{"formula": "LuNaTe2", "sg": "No. 194", "xc": "r2SCAN", "volume per atom [Å³ per atom]": 31}
{"formula": "Fe2NbSr3S9", "sg": "No. 164", "xc": "PBEsol", "electronic DOS in a window of about ±0.4 eV centered on the Fermi energy [states/eV per atom]": 0.558, "spin polarization near the Fermi level [%]": -32.18, "largest atomic spin magnetic moment [Bohr magnetons]": 2.518}
{"formula": "Co2TaMg", "sg": "No. 225", "xc": "r²SCAN+SOC", "electronic DOS in a window of about ±0.2 eV centered on the Fermi energy [states/eV per atom]": 0.354, "largest atomic spin magnetic moment [Bohr magnetons]": 0.824, "max. abs. orbital moment on a single atom [Bohr magnetons]": 0.029}
{"formula": "CuRhCa3", "sg": "No. 11", "xc": "PBEsol+DMFT", "theoretical Eg [eV]": 0.0}
{"formula": "LuCsTe2", "sg": "No. 194", "xc": "MACE-MPA-0 (machine-learned potential)", "formation energy per atom [eV atom⁻¹]": -1.4}
{"formula": "HfAu3NaTe4", "sg": "No. 215", "xc": "MS2", "theoretical minimum direct band gap [eV]": 0.983}
{"formula": "InRh2Mn", "sg": "No. 123", "case": "+1% (001) biaxial strain", "xc": "HSE06", "theoretical Eg [eV]": 0.0}
{"formula": "L12 TiPd3", "sg": "Pm-3m", "case": "-1.2% uniaxial strain along [111]", "xc": "HSE12s", "theoretical Eg [eV]": 0.0}
{"formula": "AuNi6Ag", "sg": "No. 123", "xc": "SOGGA", "remark": "doubtful: it includes the strain energy of another functional's geometry", "formation energy per atom [eV atom⁻¹]": 0.1}
{"formula": "Al4Pt5Rh", "sg": "No. 123", "xc": "RPA@r²SCAN", "formation energy per atom [eV atom⁻¹]": -0.8}
{"formula": "FeAg7", "sg": "I4/mmm", "xc": "PBEsol", "net spin moment [μB/atom]": 0.0}
{"formula": "Ca3Mg", "sg": "Cmcm", "xc": "PBEsol", "formation energy per atom [eV atom⁻¹]": 0.0}